r2SCAN+rVV10 gives LaPbS2Cl [P21/m] an electron effective mass of 0.55 electron masses.